Simulation summary

PBE0-D3(BJ)//ωB97X-D3(BJ) run on gas-phase dissociative ionization e⁻ + SiMe(OSiH3) → SiMe + SiH3O⁺ (rearranged) + 2 e⁻ (remark: not checked against measurements) finished: thermochemical onset at 0 K = 11.45 eV
ωB97M-V//ωB97X-D3(BJ) run on gas-phase dissociative ionization e⁻ + MoO2MeCl → MoO2Me + Cl⁺ + 2 e⁻ (remark: not checked against measurements) finished: thermochemical onset at 0 K = 17.44 eV
B2GP-PLYP-D3(BJ)//ωB97X-D3(BJ) run on reaction MnH(CO)5(g) + e⁻ → Mn(CO)5⁺(g) + H⁻(g) + e⁻ (remark: not checked against measurements) finished: thermochemical onset at 0 K = 10.52 eV
r2SCAN-D4//ωB97X-D3(BJ) run on gas-phase dissociative ionization e⁻ + Mo(NMe2) → Mo + NMe2⁺ + 2 e⁻ (remark: not checked against measurements; a ground state's spin is unsure; the ion is taken intact, though it has a lower isomer) finished: thermochemical onset at 0 K = 10.68 eV
r2SCAN-D4//ωB97X-D3(BJ) run on reaction SnHCl(g) + e⁻ → SnH⁺(g) + Cl⁻(g) + e⁻ (remark: not checked against measurements) finished: thermochemical onset at 0 K = 7.78 eV
B2GP-PLYP-D3(BJ)//ωB97X-D3(BJ) run on gas-phase ion-pair formation e⁻ + AsH2Et → AsH2⁻ + C2H5⁺ + e⁻ (remark: not checked against measurements) finished: thermochemical onset at 0 K = 9.47 eV
r2SCAN-D4//ωB97X-D3(BJ) run on gas-phase dissociative ionization e⁻ + SiH3(hmds) → SiH2(hmds)⁺ + H + 2 e⁻, hmds: bis(trimethylsilyl)amido (remark: not checked against measurements) finished: thermochemical onset at 0 K = 9.78 eV
B2GP-PLYP-D3(BJ)//ωB97X-D3(BJ) run on WCl5⁻ + Cl dissociation channel of electron attachment to an isolated WCl6 molecule (remark: not checked against measurements) finished: thermochemical onset at 0 K = -0.96 eV
r2SCAN-D4//ωB97X-D3(BJ) run on gas-phase dissociative electron attachment e⁻ + SiEt(OMe)3 → SiEt(OMe)2 + OCH3⁻ (remark: not checked against measurements) finished: thermochemical onset at 0 K = 3.49 eV
PBE0-D3(BJ)//ωB97X-D3(BJ) run on gas-phase dissociative electron attachment e⁻ + TeMe(SH) → TeMe + SH⁻ (remark: not checked against measurements) finished: thermochemical onset at 0 K = 0.06 eV
PBE0-D3(BJ)//ωB97X-D3(BJ) run on gas-phase dissociative electron attachment e⁻ + Me2S2 → CH3SS⁻ + CH3, parent molecule: dimethyl disulfide (remark: not checked against measurements) finished: thermochemical onset at 0 K = 0.83 eV
r2SCAN-D4//ωB97X-D3(BJ) run on gas-phase ion-pair formation e⁻ + Sn(NHMe)4 → Sn(NHMe)3⁻ + NHMe⁺ (rearranged) + e⁻ (remark: not checked against measurements) finished: thermochemical onset at 0 K = 6.65 eV